At the PBE level, antiperovskite MgCNi$_{3}$ (-1.6% isotropic strain within the (001) plane) shows an average DOS within approximately ±0.2 eV of the Fermi level of 0.850 states/eV per atom.
According to LDA, Zr$_{2}$PtNiSi$_{4}$ [Pm] has an average DOS within approximately ±0.2 eV of the Fermi level of 0.290 states/eV per atom.
At the LDA level, ZrMoSi$_{2}$ [Pmm2] (keeping the TiMoSi$_{2}$ lattice) shows an average DOS within approximately ±0.2 eV of the Fermi level of 0.400 states/eV per atom and an average v$_{F}$ of 6.095 10⁵ m/s.
At the LDA level, L12 LaPb$_{3}$ shows an average DOS within approximately ±0.2 eV of the Fermi level of 0.663 states/eV per atom.
At the GFN1-xTB (tight binding) level, B$_{4}$N$_{3}$As [Imm2] (keeping the B$_{4}$N$_{3}$P lattice) shows an average DOS within approximately ±0.2 eV of the Fermi level of 0.132 states/eV per atom.
According to PBE, VHf$_{2}$S$_{2}$Se$_{4}$ [C2/m] (remark: doubtful: a missing or small moment may come from starting with too little spin, or none) has an average DOS within approximately ±0.2 eV of the Fermi level of 0.578 states/eV per atom.
At the r2SCAN level, ZnCo2Ge [Fm-3m] (at 8 GPa) shows an average DOS within approximately ±0.2 eV of the Fermi level of 0.672 states/eV per atom and an average v$_{F}$ of 2.580 10⁵ m/s.
At the LDA level, AgCu$_{2}$Sn [Pmm2] (-2.25% strain applied along the [001] axis) shows an average DOS within approximately ±0.2 eV of the Fermi level of 0.267 states/eV per atom, a strain energy per atom of 1.507 meV per atom and a uniaxial stress (tension positive) of -1.536 GPa.
According to LDA, TaMoS$_{2}$Se$_{2}$ [P3m1] (external pressure of 1.5 GPa) has an average DOS within approximately ±0.2 eV of the Fermi level of 0.433 states/eV per atom.
At the PBE level, an isolated sheet of CuSnO$_{2}$ (uniaxial strain of -1% parallel to the shortest primitive vector) (remark: doubtful) shows an average DOS within approximately ±0.2 eV of the Fermi level of 0.222 states/eV per atom.
At the r2SCAN level, C11b HfPd$_{2}$ (+2.4% isotropic strain within the (001) plane) shows an average DOS within approximately ±0.2 eV of the Fermi level of 0.551 states/eV per atom, an average v$_{F}$ of 4.445 10⁵ m/s, a strain energy per atom of 15.30 meV per atom and an average in-plane stress (σ$_{xx}$ + σ$_{yy}$)/2 (tensile > 0) of 5.944 GPa.
According to LDA, TiNbC$_{2}$ [R$\bar{3}$m] has an average DOS within approximately ±0.2 eV of the Fermi level of 0.320 states/eV per atom.
At the r2SCAN level, HfCoSiGe [Pm] shows an average DOS within approximately ±0.2 eV of the Fermi level of 0.456 states/eV per atom.
According to PBEsol, Ti5C2N3 [R-3m] (-1% biaxial strain in the (0001) plane) has an average DOS within approximately ±0.2 eV of the Fermi level of 0.316 states/eV per atom, a strain energy per atom of 3.786 meV per atom and an average in-plane stress (σ$_{xx}$ + σ$_{yy}$)/2 (tensile > 0) of -6.292 GPa.
According to AM05, Nb2Ta3C5 [R3m] has an average DOS within approximately ±0.2 eV of the Fermi level of 0.441 states/eV per atom.
According to PBE, MnCoSe [F$\bar{4}$3m] (keeping the MnCoTe lattice) has an average DOS within approximately ±0.2 eV of the Fermi level of 0.797 states/eV per atom, an average v$_{F}$ of 2.201 10⁵ m/s, a DOS spin polarization near E$_{F}$ of 94.40 % and a highest spin moment of any atom of 3.595 μB.
At the r2SCAN level, GaAlNAs [P3m1] (+1.6% isotropic strain within the (0001) plane) shows an average DOS within approximately ±0.2 eV of the Fermi level of 0.082 states/eV per atom.
At the r2SCAN level, Si4CSn3 [Pm] (+1.6% uniaxial strain along [100]) shows an average DOS within approximately ±0.2 eV of the Fermi level of 0.196 states/eV per atom, a strain energy per atom of 1.767 meV per atom and a uniaxial stress (tension positive) of 1.578 GPa.
According to LDA, PtCuSn$_{2}$ [Pnnm] (-1.5% isotropic strain within the (001) plane) has an average DOS within approximately ±0.2 eV of the Fermi level of 0.394 states/eV per atom.
According to PBE, Co$_{2}$NiSi$_{6}$ [P$\bar{3}$m1] (+1.8% [1$\bar{1}$00]/[11$\bar{2}$0] shear strain) has an average DOS within approximately ±0.2 eV of the Fermi level of 0.237 states/eV per atom, a strain energy per atom of 0.939 meV per atom and a τ of 1.386 GPa.
At the LAK level, NbW2 [Fmmm] shows an average DOS within approximately ±0.2 eV of the Fermi level of 0.410 states/eV per atom and an average v$_{F}$ of 8.203 10⁵ m/s.
At the PBE level, MoGeSi [I4mm] (remark: doubtful) shows an average DOS within approximately ±0.2 eV of the Fermi level of 0.122 states/eV per atom.
At the PBE level, AgLi [Pm$\bar{3}$m] (keeping the AgMg lattice) shows an average DOS within approximately ±0.2 eV of the Fermi level of 0.301 states/eV per atom, a Hill shear modulus of 7.87 GPa, an E$_{VRH}$ of 20.94 GPa, an elastic stiffness c11 of 22.15 GPa, an elastic stiffness c12 of 19.89 GPa and an elastic stiffness c44 of 21.12 GPa.
According to vdW-DF2, PdTaNbS$_{6}$ [Cm] (+1.5% strain applied along the [010] axis) has an average DOS within approximately ±0.2 eV of the Fermi level of 0.128 states/eV per atom.
At the revPBE level, Ta$_{2}$NbN$_{3}$ [P$\bar{6}$2m] shows an average DOS within approximately ±0.2 eV of the Fermi level of 0.129 states/eV per atom.
According to PBE, Co$_{2}$PtAl [Pmmm] (+0.8% isotropic strain within the (100) plane) has an average DOS within approximately ±0.2 eV of the Fermi level of 1.194 states/eV per atom, an average v$_{F}$ of 2.279 10⁵ m/s, a DOS spin polarization near E$_{F}$ of -66.95 % and a highest spin moment of any atom of 1.223 μB.
At the PW91 level, Sn$_{3}$SiGe$_{4}$ [P$\bar{4}$3m] shows an average DOS within approximately ±0.2 eV of the Fermi level of 0.023 states/eV per atom.
At the r2SCAN level, B2 MgY [Pm$\bar{3}$m] shows an average DOS within approximately ±0.2 eV of the Fermi level of 1.136 states/eV per atom and an average v$_{F}$ of 3.446 10⁵ m/s.
At the LDA level, purple plague (AuAl$_{2}$) (keeping the AuGa$_{2}$ lattice) shows an average DOS within approximately ±0.2 eV of the Fermi level of 0.304 states/eV per atom, an average v$_{F}$ of 11.04 10⁵ m/s, a Hill shear modulus of 42.87 GPa, an E$_{VRH}$ of 112.8 GPa, an elastic stiffness c11 of 143.4 GPa and an elastic stiffness c12 of 80.83 GPa.
According to LDA+SOC, an isolated sheet of Re$_{2}$S$_{3}$Se (remark: doubtful: the cells may differ in a second way, such as a distortion that only some of them made, so their differences needn't come from the stated change) has an average DOS within approximately ±0.2 eV of the Fermi level of 0.257 states/eV per atom.
According to rVV10, GeInSbTe$_{4}$ [R3m] (remark: doubtful) has an average DOS within approximately ±0.2 eV of the Fermi level of 0.639 states/eV per atom.
According to PBEsol, L21 MnRh$_{2}$Ti has an average DOS within approximately ±0.2 eV of the Fermi level of 0.334 states/eV per atom, a DOS spin polarization near E$_{F}$ of -16.58 %, a Hill shear modulus of 82.57 GPa, an E$_{VRH}$ of 218.7 GPa, an elastic stiffness c11 of 281.4 GPa and an elastic stiffness c12 of 170.0 GPa.